ordered Si$_{0.5}$Ge$_{0.125}$Sn$_{0.375}$ in P2, no. 3 | GGA-PBE | density of states within about 0.4 eV of the Fermi level 0.071 states/eV per atom
Ti3MoSi8 in Imm2, neutral Ti vacancy (site 2 of 2), 36-atom cell | GGA-PBE | density of states within about 0.4 eV of the Fermi level 0.390 states/eV per atom
MnZn in Pm$\bar{3}$m, no. 221 | r²SCAN | density of states within about 0.4 eV of the Fermi level 0.564 states/eV per atom | spin polarisation near the Fermi level -33.70 % | largest spin moment on one atom 3.466 μB [observed: Mn0.50Zn0.50 (alloy, β1, CsCl type, Pm-3m): ordered moment 3.4 μB (for Mn, canted, total Mn moment, neutron diffraction)]
InGaNAs in P3m1, no. 156 | GGA-PBEsol | density of states within about 0.4 eV of the Fermi level 0.123 states/eV per atom
LaYPd5Zn5 in P3m1, In substituting for Zn (site 3 of 3), 1 in 15 | GGA-PBE | density of states within about 0.4 eV of the Fermi level 0.426 states/eV per atom
FeCo$_2$Ni in P4/mmm, no. 123, substitutional zinc on the iron site, with 25% zinc | r²SCAN | density of states within about 0.4 eV of the Fermi level 0.750 states/eV per atom | spin polarisation near the Fermi level -64.01 % | net spin moment of the cell 24.64 μB | largest spin moment on one atom 2.916 μB
Hf2ZrTaSe8 in P2/m, La substituting for Hf (site 2 of 2), 1 in 4 | PBE+D3(BJ) | density of states within about 0.4 eV of the Fermi level 0.346 states/eV per atom
CSi$_3$ in Pm, no. 6 | LDA | density of states within about 0.4 eV of the Fermi level 0.183 states/eV per atom